First-principles data

SiHCl/Mo(110) / rev-vdW-DF2 / shortest interfacial Si–Mo bond, adsorbate Si to surface Mo 2.46 Å / shortest interfacial H–Mo bond, adsorbate H to surface Mo 1.83 Å / intramolecular Si–H bond length of the adsorbed species 1.71 Å / intramolecular Si–Cl bond length of the adsorbed species 2.07 Å